DFT results

compound, symmetry, functional, result
MnB3, C2/m, r²SCAN, net moment 0.00 μB/atom
Mo7Rb3S14F3, P-1, r2SCAN+rVV10, volume 20.8 Å³/atom
Tl4MoO5, I-4, r²SCAN, net moment 0.00 μB/atom
CuVO3, C2/m, r2SCAN+U, density 3.96 g/cm³